Simulation summary

Sr2PbSiCl2 (space group C2/c) was studied in r2SCAN+SOC (remark: doubtful: it includes the strain energy of another functional's geometry), where its energy of mixing from Sr3SiCl2 and Pb3SiCl2 in the Immm structure equals -205.1 meV/atom.